DFT results

LiF(100) surface, ligand transfer F* + AlCl(CH3)2 → Cl* + AlF(CH3)2, which hands Cl to a top Li atom (originally bonded to 5 F), lateral cell area of 1.18 nm² by r2SCAN+rVV10 → length of the new Cl-Li bond in the product 2.36 Å